DFT results

Compound, Case, Method, Remark, Quadrupole coupling C_Q of ⁶⁷Zn [MHz], Field-gradient asymmetry η
amorphous gallium-zinc oxide (1:5 Ga:Zn), "Zn atom (bonded to 4 O; 3.62 Å from the defect) at an O vacancy holding two H (charge +2; as one H on metal and a hydroxyl; the missing O was bonded to 4 Zn; nearest metals Zn at 1.9 Å, Zn at 1.9 Å, Zn at 2.3 Å, Zn at 2.9 Å and Zn at 3.1 Å)", r²SCAN, such values missed their lab check; a learned potential made the glass, 15.2, 0.44